Simulation summary

hybrid DFT (HSE06) run on 21R-SiC (R3m), In substituting for Si (site 5 of 7), 14.3% In (remark: doubtful: the run may have ended in a false, metastable or unconverged electronic or spin state) finished: calculated largest spacing between adjacent energy levels near the Fermi level = 0.758 eV, total magnetization of the cell = 0.000 μB, largest on-site spin moment = 0.000 μB; vs measured: undoped SiC (21R, R3m): band gap = 2.86 eV (4.2 K, indirect, exciton gap (exciton binding energy not added))
rev-vdW-DF2 run on BaGe₂ (Pnma), silicon atom occupying a germanium lattice site (site 1 of 3), 1 in 32 finished: calculated largest spacing between adjacent energy levels near the Fermi level = 0.513 eV, calculated HOMO-LUMO energy gap ΔEHL = 0.513 eV; vs measured: undoped BaGe2 (orthorhombic, Pnma): band gap = 1.0 eV
hybrid DFT (HSE06) run on Ba₂LaRuO₆ (R3̄), niobium atom occupying a barium lattice site, 1 in 8 (remark: not the ground state; doubtful) finished: calculated largest spacing between adjacent energy levels near the Fermi level = 1.027 eV
DFT (r2SCAN) run on KAt (Fm3̄m), neutral vacant potassium site, 32-atom cell finished: calculated largest spacing between adjacent energy levels near the Fermi level = 3.618 eV, calculated HOMO-LUMO energy gap ΔEHL = 0.000 eV
hybrid DFT (HSE06) run on CsAg₃Br₆ (P1) finished: calculated largest spacing between adjacent energy levels near the Fermi level = 2.701 eV
DD-r²SCANH run on M-GdTaO₄ finished: calculated largest spacing between adjacent energy levels near the Fermi level = 6.324 eV, calculated HOMO-LUMO energy gap ΔEHL = 6.324 eV, largest on-site spin moment = 6.954 μB
hybrid DFT (HSE06) run on In₂Ga₂BAs₅ (Cm), nitrogen atom occupying an arsenic lattice site (site 2 of 5), 1 in 15 finished: calculated largest spacing between adjacent energy levels near the Fermi level = 0.518 eV, calculated HOMO-LUMO energy gap ΔEHL = 0.518 eV
hybrid DFT (HSE06) run on ordered Si₀.₅Sn₀.₅ (C2), bismuth atom occupying a tin lattice site (site 3 of 5), 1 in 15 finished: calculated largest spacing between adjacent energy levels near the Fermi level = 0.348 eV, calculated HOMO-LUMO energy gap ΔEHL = 0.000 eV
DFT (PBEsol) run on Pb7Se4Te3 (Cm) finished: calculated largest spacing between adjacent energy levels near the Fermi level = 0.355 eV, calculated HOMO-LUMO energy gap ΔEHL = 0.355 eV
r²SCAN+rVV10 run on MgCd₂Zn₃Te₆ (Pmm2), chlorine atom occupying a tellurium lattice site (site 3 of 6), 1 in 12 finished: calculated largest spacing between adjacent energy levels near the Fermi level = 1.429 eV, calculated HOMO-LUMO energy gap ΔEHL = 0.000 eV
hybrid DFT (HSE06) run on KBaCoH₆ (F4̄3m) finished: calculated largest spacing between adjacent energy levels near the Fermi level = 4.318 eV, calculated HOMO-LUMO energy gap ΔEHL = 4.318 eV
DFT (r2SCAN) run on InGaAl₄Sb₆ (Pm), neutral vacant indium site, 48-atom cell finished: calculated largest spacing between adjacent energy levels near the Fermi level = 0.761 eV, calculated HOMO-LUMO energy gap ΔEHL = 0.000 eV
DFT (LDA) run on Zn₆SSe₅ (Pmm2), tellurium atom occupying a selenium lattice site (site 2 of 3), 1 in 10 finished: calculated largest spacing between adjacent energy levels near the Fermi level = 0.939 eV, calculated HOMO-LUMO energy gap ΔEHL = 0.939 eV
r²SCANh run on InVO₄-V, tungsten atom occupying a vanadium lattice site, 1 in 4 finished: calculated largest spacing between adjacent energy levels near the Fermi level = 2.055 eV, calculated HOMO-LUMO energy gap ΔEHL = 0.552 eV, total magnetization of the cell = 1 μB, largest on-site spin moment = 0.673 μB
hybrid DFT (HSE06) run on Sc7AlN8 (Pmmm) finished: calculated largest spacing between adjacent energy levels near the Fermi level = 1.073 eV, calculated HOMO-LUMO energy gap ΔEHL = 1.073 eV
hybrid DFT (HSE06) run on ScIn3Ga4N8 (Pm) finished: calculated largest spacing between adjacent energy levels near the Fermi level = 1.807 eV, calculated HOMO-LUMO energy gap ΔEHL = 1.807 eV